Calculated properties

At the GGA-PBEsol level, Zr2CIn MAX phase in P63/mmc shows a density of states within about 0.2 eV of the Fermi level of 0.294 states/eV per atom.

According to GGA-PBE, Cu3Ni in R-3m ((0001) in-plane biaxial strain of +1%, no out-of-plane cell relaxation) has a density of states within about 0.2 eV of the Fermi level of 0.547 states/eV per atom, a mean Fermi velocity of 5.214 10⁵ m/s and an energy relative to the unstrained cell of 1.562 meV/atom.

At the LDA level, CdAg2Sn in Fm-3m (P = 12 GPa) shows a density of states within about 0.2 eV of the Fermi level of 0.303 states/eV per atom.

According to GGA-PBE, NbSiC2 in R3m has a density of states within about 0.2 eV of the Fermi level of 0.469 states/eV per atom and a mean Fermi velocity of 3.319 10⁵ m/s.

At the RPBE level, Cd2Pt2FeCr in R3m (remark: not the ground state) shows a density of states within about 0.2 eV of the Fermi level of 0.722 states/eV per atom, a spin polarisation near the Fermi level of -7.24 % and a largest spin moment on one atom of 3.668 μB.

According to rev-vdW-DF2, CuPbSTe in R3m has a density of states within about 0.2 eV of the Fermi level of 0.612 states/eV per atom and a mean Fermi velocity of 6.042 10⁵ m/s.

At the r²SCAN level, ReCl6 in R-3 (P = 2 GPa) shows a density of states within about 0.2 eV of the Fermi level of 0.449 states/eV per atom, a spin polarisation near the Fermi level of 99.71 % and a largest spin moment on one atom of 0.937 μB.

According to GGA-PBE, SnPbO2Se in I4mm has a density of states within about 0.2 eV of the Fermi level of 0.461 states/eV per atom.

At the LAK level, Co2NiRu in P4/mmm shows a density of states within about 0.2 eV of the Fermi level of 0.825 states/eV per atom, a mean Fermi velocity of 3.398 10⁵ m/s, a spin polarisation near the Fermi level of -61.37 % and a largest spin moment on one atom of 2.112 μB.

At the vdW-DF-C09 level, Ru5Pt3 in P-6m2 (+1% biaxial strain in the (0001) plane) shows a density of states within about 0.2 eV of the Fermi level of 1.153 states/eV per atom.

According to GGA-PBEsol, IrRu3 in Pmm2 has a density of states within about 0.2 eV of the Fermi level of 0.792 states/eV per atom and a mean Fermi velocity of 5.922 10⁵ m/s.

According to GGA-PBEsol, AlAg in Cmmm (P = 5 GPa) has a density of states within about 0.2 eV of the Fermi level of 0.259 states/eV per atom and a mean Fermi velocity of 10.35 10⁵ m/s.